{"formula": "LaSc2S4Br", "sg": "P4/mmm, #123", "case": "+1.5% [001]/[100] shear strain", "xc": "DFT-PBEsol", "remark": "without LO-TO splitting", "highest zone-center phonon [cm-1]": 314}
{"formula": "SnPt2S6", "sg": "P-31m, #162", "case": "(0001) biaxial strain, ε = -1%", "xc": "rev-vdW-DF2", "volume [Å³/atom]": 21}
{"formula": "epsilon-Ti2N", "sg": "P42/mnm", "case": "-2.4% biaxial strain in the (001) plane, other dimensions held", "xc": "GFN1-xTB (tight binding)", "energy relative to the unstrained cell [meV/atom]": 18.23, "mean in-plane stress, positive in tension [GPa]": -10.83}
{"formula": "AgCuIn4", "sg": "I422, #97", "case": "+3% [001] uniaxial strain, lateral dimensions fixed", "xc": "DFT-PBEsol", "remark": "without LO-TO splitting", "highest zone-center phonon [cm-1]": 165}
{"formula": "1T-HfSe2", "sg": "P-3m1", "case": "-1.5% biaxial strain in the (0001) plane", "xc": "CHGNet 0.3.0+D3(BJ) (machine-learned potential)", "remark": "without LO-TO splitting", "highest zone-center phonon [cm-1]": 207}
{"formula": "FePtPd3Ni3", "sg": "P-4m2, #115", "xc": "EAM (force field)", "lowest optical phonon at the zone centre (negative if imaginary) [cm⁻¹]": 96.40}
{"formula": "La2GaAl2As", "sg": "Imm2, #44", "case": "(001) biaxial strain, ε = +2.4%", "xc": "DFT-PBEsol", "calculated band gap [eV]": 0.0}
{"formula": "B2 ScAg", "xc": "DFT (r2SCAN)", "bulk modulus [GPa]": 89}
{"formula": "ordered In0.5Al0.5Bi", "sg": "F-43m, #216", "xc": "DFT (LDA)", "calculated band gap [eV]": 0.0}
{"formula": "As3N5", "sg": "Imm2, #44", "xc": "DFT (LDA)", "volume [Å³/atom]": 11}
{"formula": "HfZrGe2O8", "sg": "I-4, #82", "case": "(001) biaxial strain, ε = -3%", "xc": "DFT-PBEsol", "hole mass (harmonic mean over directions) [m_e]": 1.418, "energy relative to the unstrained cell [meV/atom]": 29.32, "mean in-plane stress, positive in tension [GPa]": -15.46}
{"formula": "TiTaSe2Te2", "sg": "P-6m2, #187", "xc": "rVV10", "density of states within about 0.2 eV of the Fermi level [states/eV per atom]": 0.750}
{"formula": "In2SbAs", "sg": "P-4m2", "xc": "DFT (r2SCAN)", "volume [Å³/atom]": 32}
{"formula": "TiTaSiGe", "sg": "Pmm2, #25", "case": "(010) biaxial strain, ε = -1.6%", "xc": "DFT-PBEsol", "longest distance from Ta to its first shell of neighbours [Å]": 3.099, "strain normal to the (010) plane [%]": 1.617}
{"formula": "Mn2Fe4CdPb", "sg": "R-3m, #166", "xc": "TPSS", "density of states within about 0.2 eV of the Fermi level [states/eV per atom]": 1.138, "spin polarisation near the Fermi level [%]": -45.42, "largest spin moment on one atom [μB]": 2.755}
{"formula": "SnSi4C5", "sg": "I-4", "xc": "PBE+D3(BJ)", "remark": "doubtful", "electron effective mass [m_e]": 0.31}